DFT results

A surface W atom (bonded to H, O and 10 W, and to S of the adsorbate; 1.1 Å below the adsorbate-free surface's top heavy atom) beside reacted EtSH (split into C2H5S (on W) and H (on W)) on W(110)-(2×1) with 0.5 ML of O in threefold hollow sites (0.88 nm⁻² coverage) was studied in r²SCAN ΔSCF on r²SCAN+rVV10 geometries (remark: its lab check passed, but had no case like this; other products may be lower), where its W 4f7/2 BE (vs. E_F, one-point calibration to experiment) equals 31.69 eV, its W 4f7/2 core-level shift with respect to the substrate line equals 0.30 eV, its W 4f7/2 initial-state shift vs. the substrate line equals 0.40 eV and its relaxation contribution to the W 4f7/2 chemical shift with respect to the substrate peak equals -0.10 eV.